Computed values

diamond cubic Si (space group Fd-3m), Se on Si's site next to Te on Si's site, in its lowest form at each charge / r²SCAN / lowest eigenvalue of the elastic dipole tensor in charge state 0 (positive for lattice expansion) 8.7 eV / second-largest principal component of the elastic dipole tensor for charge state 0 (positive if the defect expands the lattice) 8.7 eV / largest principal value of the elastic dipole tensor in charge state 0 (positive for lattice expansion) 11.4 eV
quartz-type GeO2, Al_i, at the energy minimum of the migration path / HSE (remark: not checked against measurements) / lowest principal value of the defect elastic dipole, q = +1, Fermi energy at the valence-band maximum (expansion positive) 3.0 eV / elastic dipole tensor, middle principal component, q = +1, EF at VBM, positive if the defect expands the lattice 4.9 eV / most positive principal value of the elastic dipole tensor for charge state +1, Fermi level pinned at the VBM (positive for an expansive defect) 8.3 eV